DFT results

With r²SCAN, we obtain for a (10-14) slab of scandium tantalum carbide ScTaC2 [R-3m, #166] a surface energy of 1.62 J/m2.
Calculations on N-doped ZnTe (10^16.89 cm⁻³) grown at 1000 °C with an anion share of 0.31 with VASP (PBEsol) (remark: in holes, at the solubility limit) yield a log10 of the doping limit per cm³ of 18.70.
Calculations on ArTl2BaO2 [R-3m, #166] with HSE yield a calculated band gap of 2.91 eV.
Calculations on SiO2: α-quartz with 1 B and 2 N added, and 1 O and 1 Si removed, structure 57e462 with r²SCAN yield an energy from the start of -1.93 eV.
Calculations on the barium gadolinium antimonide BaGdSb [I4/mmm, #139] with r2SCAN+rVV10 yield a density of 6.40 g/cm³, an energy above competing phases of 20 meV/atom, a cohesive energy of 4.17 eV/atom and a states at Fermi level of 0.72 per eV per atom.
Calculations on MgCuSi [P4/nmm] with r²SCAN yield a volume of 15.7 Å³/atom.
Calculations on Nb-doped WS2 (10^19.7 cm⁻³) grown at 900 °C with an anion share of 0.6 with HSE06 defect energies in mass action yield a log10 of the holes per cm³ of 18.60 and a supersaturation of -0.489 eV.
With r²SCAN, we obtain for a (100) slab of tungsten boride WB3 [C2/m, #12] a work function of 5.27 eV.
Calculations on the magnesium palladium arsenide MgPdAs [F-43m, #216] with r²SCAN yield a net magnetic moment of 0.00 μB/atom.
With HSE, we obtain for the barium niobium oxide Ba5Nb2O10 [C2, #5] a calculated band gap of 3.99 eV.
Calculations on the beryllium aluminum telluride BeAl2Te4 [I-42m, #121] with HSE06+D3 yield a volume of 27.3 Å³/atom.
Calculations on the (110) surface of BaPb3 [Pm-3m] with GGA-PBE yield a surface energy of 0.37 J/m2.
With r²SCAN, we obtain for the yttrium ruthenium tin carbide Y2Ru2SnC [Immm, #71] a formation energy of -0.46 eV/atom.
With VASP (PBEsol with hybrid band edges), we obtain for GaSb grown in a hydrogen ambient (10^−3 bar, 520 °C, anion share 0) with Ge at a doping level of 10^19.1 cm⁻³ and given a post-growth anneal at 350 °C (remark: in holes, at the solubility limit) a log10 of the doping limit per cm³ of 20.16.
With GGA-PBE, we obtain for the potassium zirconium selenide KZrSe2 [R-3m, #166] a formation energy of -1.35 eV/atom.
Calculations on the barium palladium hydride Ba2Pd2H [Amm2, #38] with r²SCAN yield a formation energy of -0.51 eV/atom.